DFT results

crystal & space group & theory & calculated E$_{g}$ [eV] \\
\hline
ordered Mg$_{0.75}$Zn$_{0.125}$Cd$_{0.125}$O & Cm & HSE06@PBE & 3.76 \\